Simulation summary

1. gaseous MnCp(CO)(NH3), name: ammine(carbonyl)(cyclopentadienyl)manganese: ωB97M-V//ωB97X-D3(BJ) (remark: a ground state's spin is unsure) ΔE_relax (cation, neutral geometry → cation geometry) -0.58 eV